DFT (PBEsol) gives Ni replacing Cu (site 1 of 2) in calcium copper tin selenide CaCu2SnSe4 (space group I-4, no. 82) (sublattice concentration 1/8) a substitution energy E_sub of 0.51 eV.
DFT (PBE) gives Mn replacing Zn in cadmium zinc telluride Cd2ZnTe3 (space group I-4m2, no. 119) (sublattice concentration 1/5) (remark: doubtful) a substitution energy E_sub of 0.40 eV.
DFT (PBEsol) predicts that Bi substituting for Se in BeSe (space group P63mc) (under -3% of biaxial strain in the (0001) plane, 1 in 18) has a substitution energy E_sub of 4.12 eV.
r2SCAN+D3(BJ) predicts that P replacing Ge in zinc-blende GeC (space group F-43m, no. 216) (sublattice concentration 1/16) (remark: doubtful: it includes the strain energy of another functional's geometry) has a substitution energy E_sub of 1.00 eV.
DFT (r2SCAN) predicts that Al substituting for In in Au2InGa2 (space group P63/mmc) (1 in 6) has a substitution energy E_sub of -0.05 eV.
MACE-MPA-0 (machine-learned potential) predicts that As replacing Ge (site 3 of 5) in ordered Sn0.5Ge0.5 (space group Imm2, no. 44) (sublattice concentration 1/15) has a substitution energy E_sub of 0.00 eV.
DFT (PBE) gives Sn replacing Ga (site 1 of 4) in ordered Ga0.8Al0.2As (space group R3m, no. 160) (sublattice concentration 1/12) (remark: doubtful) a substitution energy E_sub of 1.26 eV.
PET-OMat-S (machine-learned potential) gives Bi replacing Sn in magnesium zinc tin oxide MgZnSnO4 (space group Imma, no. 74) (sublattice concentration 1/4) a substitution energy E_sub of 2.73 eV.
MACE-MPA-0+D3(BJ) (machine-learned potential) gives V substituting for Mo (site 1 of 2) in W2Mo2S3Se5 (space group P3m1) (1 in 6) a substitution energy E_sub of 0.16 eV.
DFT (PBE) predicts that As replacing S in a sheet of InGaSSe (sublattice concentration 1/9) (remark: doubtful) has a substitution energy E_sub of 1.47 eV.
DFT (LDA) predicts that B replacing N (site 1 of 3) in Zr6CN3 (space group R3, no. 146) (sublattice concentration 1/9) (remark: doubtful: it includes the strain energy of another functional's geometry) has a substitution energy E_sub of 3.73 eV.
DFT (LDA) predicts that Ag replacing Zn in ordered Mg0.5Zn0.5O (space group P3m1, no. 156) (sublattice concentration 1/9) (remark: doubtful: it includes the strain energy of another functional's geometry) has a substitution energy E_sub of 4.10 eV.